{"formula": "SrCd2TeO6", "sg": "Pc", "xc": "HSE", "calculated least direct gap [eV]": 2.88}
{"formula": "Ba4Fe3O10", "sg": "C2/m", "xc": "r2SCAN+U", "calculated least direct gap [eV]": 0.79}